First-principles data

Q: What does r2SCAN+rVV10 give for Al₂In₂N₂PAs (Pmm2) (remark: doubtful: it includes the strain energy of another functional's geometry)?
A: The excess enthalpy over a mechanical mixture of Pmm2 In₄N₂PAs and Pmm2 Al₄N₂PAs is 14.27 meV atom⁻¹.